1. freestanding (011)-oriented HfO2 thin film 5 cation layers thick, cut from the ferroelectric orthorhombic Pca2_1 phase, polar along c, both faces bare: r2SCAN+rVV10 (remark: not checked against measurements) average bond length of 2-fold coordinated O at the negative polar surface 2.00 Å, mean Bader charge on O atoms coordinated to 2 cations on the negatively poled surface -1.24 e, average bond length of 3-fold coordinated O at the negative polar surface 2.11 Å, mean Bader charge on O atoms coordinated to 3 cations on the negatively poled surface -1.31 e
2. isolated slab with 12 metal-atom layers built from bulk P21/c Hf0.5Zr0.5O2 in the (011) orientation, clean surfaces, Hf and Zr occupying alternate lattice planes: r2SCAN+rVV10 (remark: not checked against measurements) mean cation–O bond length for 2-coordinate O at the surface 1.98 Å, mean Bader charge of 2-coordinate oxygen at the surface -1.21 e, mean cation–O bond length for 3-coordinate O at the surface 2.12 Å, mean Bader charge of 3-coordinate oxygen at the surface -1.32 e
3. freestanding (001)-oriented ZrO2 thin film 12 cation layers thick, cut from the ferroelectric orthorhombic Pca2_1 phase, c-axis polarization, 1×2 surface periodicity, positive face gaining and negative face losing 1 O²⁻ per 53 Å²: r2SCAN+rVV10 (remark: not checked against measurements) mean d(M–O_2c) at the P⁺ surface 1.99 Å, average net atomic charge (Bader) of oxygen with 2 cation neighbors at the polarization's positive face -1.27 e, mean d(M–O_4c) at the P⁺ surface 2.25 Å, average net atomic charge (Bader) of oxygen with 4 cation neighbors at the polarization's positive face -1.38 e